O vacancy in the vicinity of the a-Al₂O₃/a-ZrO₂ interface, at a depth of 5.7 Å in amorphous ZrO₂ from interface 1, 3-fold coordinated by Zr
functional: DFT-r2SCAN
remark: one site in one model; the glass itself may hold the carrier; a lower structure may be missing; the same calculation in HSE06 missed its lab check
Fermi level above the amorphous ZrO₂ VBM at which charge states +2 and +1 have equal formation energy: 3.41 eV

an O vacancy near the interface of amorphous ZrO2 on amorphous SiO2, 2.7 Å into the amorphous ZrO2 from interface 1, at a site bonded to 3 Zr
functional: DFT-r2SCAN
remark: one site in one model; the glass itself may hold the carrier; includes a wider rearrangement of the stack; not converged with the cell's size; a lower structure may be missing; the same calculation in HSE06 missed its lab check
Fermi level above the amorphous ZrO₂ VBM at which charge states +2 and +1 have equal formation energy: 3.62 eV